First-principles data

Formula; Case; Theory; Remark; Result
interstitial H at the coincidence interface of RuAl(110) with Ti-terminated TiN(111); one solute atom per 1.64 nm², matched at 13:21 surface cells, rotated by 11.3°, TiN strained by 1.7% and -1.2%; DFT (r2SCAN); "not checked against measurements; an idealized interface, with no sites tried inside the TiN"; ΔE_seg for the preferred segregation site, vs an interstitial site in bulk RuAl (<0 = bound) -0.63 eV
oxygen interstitial impurity at the Σ3 (112)[1-10] symmetric tilt grain boundary of CsCl-type RuAl; one solute atom per 0.87 nm²; DFT (r2SCAN); "not checked against measurements; the host has moments that may be an artifact"; ΔE_seg for the preferred segregation site, vs an interstitial site in bulk RuAl (<0 = bound) -0.61 eV
interstitial C at the metastable form of the coincidence interface of RuAl(110) with O-terminated α-quartz SiO2(0001); one solute atom per 1.26 nm², matched at 10:6 surface cells, rotated by 0°, SiO2 strained by 1.1% and -1%; RPBE; "not checked against measurements; an idealized interface, with no sites tried inside the SiO2; the partner has distorted; the clean interface may be only metastable; the host has moments that may be an artifact; the interface was relaxed in a higher electronic state"; ΔE_seg for the preferred segregation site, vs an interstitial site in bulk RuAl (<0 = bound) -0.98 eV
interstitial C at the coincidence interface of RuAl(110) with Si-terminated 3C-SiC(111); most stable interstitial site, one solute atom per 1.64 nm², matched at 13:20 surface cells, rotated by 16.1°, SiC strained by 0.8% and -1.3%; DFT (r2SCAN); "not checked against measurements; an idealized interface, with no sites tried inside the SiC; the host has moments that may be an artifact"; segregation energy from the RuAl lattice interior, interstitial reference site (negative = stable segregation) -0.17 eV